DFT results

Formula & Case & Method & Remark & Quadrupole interaction constant C_Q of the ⁷¹Ga nucleus [MHz] \\
\hline
amorphous phase of InGaZnO4 (270 K/ps quench) & Ga atom (bonded to 5 O; to 4 O without the defect; 3.10 Å from the defect) at interstitial H (charge -1; as a hydroxyl; nearest metals Ga at 2.3 Å, Ga at 2.6 Å, In at 2.9 Å, Ga at 2.9 Å and Zn at 3.0 Å) & LAK on r²SCAN geometries & such values missed their lab check; a learned potential made the glass; metals trap two of the electrons, and in HSE06 such forms are almost never as stable as charge +1; includes a lasting rearrangement of the glass & -26.8 \\